DFT results

r²SCAN+rVV10 run on amorphous SiO₂ with 4.1 OH/nm², band of the Hf-N stretch of N bonded to two C and Hf (mixed with the N-C stretch of CH3 bonded to N; one mode per cell) at the reacting site before the step (O)2Hf(NEtMe)2* + H2O → (O)2Hf(NEtMe)(OH)* + HNEtMe (earlier: Hf(NEtMe)4 binds at O-H and loses NEtMe as HNEtMe, then the grafted group loses NEtMe as HNEtMe to another O-H), cell area 1.5 nm² (remark: not checked against measurements; one small patch, and a learned potential made the glass) finished: infrared intensity (per cell, field normal to the surface) = 12 km/mol
rev-vdW-DF2 run on β-Si₃N₄(0001) with 6.0 NH₂/nm² and 6.0 NH/nm², band of the Si-N stretch of NH2 bonded to Si (3 modes per cell) at the reacting site after the step N-H* + HfBr4 → N-HfBr3* + HBr, cell area 1.5 nm² (remark: not checked against measurements; the product may have lower forms; less sure, as it couples to atoms that were held) finished: infrared intensity (per cell, field normal to the surface) = 100 km/mol
rev-vdW-DF2 run on Si(100)-(2×1) with 0.5 ML OH and 0.5 ML H (one of each on every dimer, OH all on one side of the row), band of the symmetric Si-O stretch of O bonded to two Si (mixed with the symmetric Si-C stretch of CH3 bonded to Si; one mode per cell) at the reacting site after the step O-H* + SiMe3(NMe2) → O-SiMe3* + HNMe2, cell area 1.2 nm² (remark: not checked against measurements; the product may have lower forms) finished: infrared intensity (per cell, field normal to the surface) = 0.2 km/mol